First-principles data

Formula  Space group  System  Method  Magnetization M [μB/atom]
MnCoS2  R-3m  +1% uniaxial strain along [0001]  TPSS  1.4
O3-NaCrO2  R-3m  on the lattice of NaMoO2  LDA (VWN)  0.7
potassium copper vanadium nitride KCuVN₂  P4̄m2  -  DFT-PBEsol  0.2
palladium manganese oxide Pd₆MnO₈  Fm3̄m  -  SCAN  0.2